* gaseous Si(CH2Ph)Cl3, name: (benzyl)trichlorosilane: ωB97M-V//ωB97X-D3(BJ) (remark: not checked against measurements) vertical ionization energy 8.90 eV, adiabatic ionisation energy 8.61 eV, vertical photodetachment energy of the anion 2.59 eV
* gaseous ZnH(SiMe3), name: hydrido(trimethylsilyl)zinc: ωB97M-V//ωB97X-D3(BJ) (remark: not checked against measurements) vertical ionization energy 8.61 eV, adiabatic ionisation energy 7.99 eV
* gaseous TaCl2(OH), name: dichloro(hydroxo)tantalum: B2GP-PLYP-D3(BJ)//ωB97X-D3(BJ) (remark: not checked against measurements; a ground state's spin is unsure) vertical ionization energy 7.18 eV, adiabatic ionisation energy 7.09 eV, vertical EA 0.65 eV, adiabatic electron affinity Eea 0.97 eV
* gaseous GaCl2Br, name: bromodichlorogallium: CCSD(T)//ωB97X-D3(BJ) vertical ionization energy 11.34 eV
* gaseous Si(OH)2(OMe)2, name: dihydroxydimethoxysilane: CCSD(T)//ωB97X-D3(BJ) (remark: not checked against measurements) vertical ionization energy 10.96 eV, adiabatic ionisation energy 9.99 eV
* gaseous NO3, name: the neutral radical of the nitrato ligand: B2GP-PLYP-D3(BJ)//ωB97X-D3(BJ) (remark: not checked against measurements) vertical ionization energy 13.29 eV, adiabatic ionization energy (AIE) with the cation as a loose complex of fragments 11.19 eV, vertical EA 3.65 eV, vertical photodetachment energy of the anion 3.85 eV
* gaseous ZrF(OH), name: fluoro(hydroxo)zirconium: B2GP-PLYP-D3(BJ)//ωB97X-D3(BJ) (remark: not checked against measurements; a ground state's spin is unsure; not a one-electron transition, so may not be a spectrum's first strong band) vertical ionization energy 6.87 eV
* gaseous MoCl5, name: molybdenum pentachloride: ωB97M-V//ωB97X-D3(BJ) (remark: not checked against measurements; unsure, as CCSD(T) disagrees) vertical ionization energy 9.56 eV